With B3LYP-D4/C-PCM with 12 explicit outer waters, we obtain for [RuO(SO4)(H2O)4] in water (octahedral, triplet, ligand bound by 1 sulfuryl O; ligand, in any protonation state: sulfate) a mean interatomic distance from Ru to the ligand's sulfuryl O of 2.075 Å, an average Ru=O bond length of 1.747 Å, a mean Ru–O(aqua) distance of 2.112 Å, a number of hydrogen bonds donated to outer-sphere water molecules of 6 and a number of hydrogen bonds accepted from outer-sphere water molecules of 6.